- Al2NP [R3m], under 2.5 GPa: SevenNet-l3i5 (machine-learned potential) V/N 14 Å3/atom
- CGe [C2/m]: DFT-HSE06 computed smallest valence-to-conduction band gap at the same k-point 1.949 eV
- NaHgSbO4 [I-4]: DFT-r2SCAN computed band gap 1.6 eV
- InGa2AlN2As2 [Cm]: DFT-HSE06 average DOS within approximately ±0.2 eV of the Fermi level 0.031 states/eV per atom